two-atom system of uncharged H and O in free space, best candidate found for the electronic ground state; scalar-relativistic r2SCAN; ε_HOMO(R = 0.25 Å) -9.15 eV; ε_HOMO(R = 0.3 Å) -8.97 eV; ε_HOMO(R = 0.35 Å) -8.83 eV; ε_HOMO(R = 0.4 Å) -8.71 eV; ε_HOMO(R = 0.45 Å) -8.61 eV; ε_HOMO(R = 0.5 Å) -8.51 eV
NbO(OH)₂-NHNbO(OH)₂ + OH⁻ reaction in water (Nb–N cleavage, cluster model of an oxidized Nb nitride surface), with 3 extra water molecules treated explicitly, 1 mol L⁻¹ etchant, via hydrolysis; ωB97M-V/C-PCM//B3LYP-D4 (remark: this method missed its lab check; the metal has fewer neighbors than in many solids, so may react far more easily than its film; the metal may hold too few waters; ωB97M-V's barriers on metals are below measured ones; forms with a further bridge, which can be much lower, were left out); effective activation Gibbs energy at 25 °C (maximum rise above the lowest preceding minimum, reactants included) 61.9 kJ mol⁻¹; common logarithm of the transition-state theory (TST) rate per bond per second in 1 molar etchant at 25 °C 2.0
amorphous oxide with a metal composition of In:Ga:Zn = 2:2:1, O atom (bonded to 2 In and 1 Ga; 3.54 Å from the defect) at interstitial H (charge -1; as H on metal; nearest metals Ga at 1.6 Å, In at 2.7 Å, Zn at 2.8 Å, In at 3.1 Å and Ga at 3.5 Å); r2SCAN meta-GGA (remark: not checked against measurements; a learned potential made the glass; usually not the lowest form at this charge; includes a lasting rearrangement of the glass; without the cell's charged background, about 0.2 eV higher per unit of positive charge; with the core hole its sign may differ); O 1s BE shift (initial state only) vs. mean O BE of the defect-free film -0.16 eV; initial-state ΔBE(O 1s) vs. the same atom without the defect 0.07 eV
clean Ru(0001) surface, reaction [C2H5O]* + HfI4 → I* + [C2H5O]HfI3 at a full inhibitor layer of ethanol (bound by EtOH → C2H5O* + ½ H2; 5.7 per nm²), less one molecule per cell,, simulation cell cross-section 1.57 nm²; r2SCAN+rVV10 (remark: not checked against measurements; the separated products may be too high); reaction energy from the separated reactants to the separated products -1.75 eV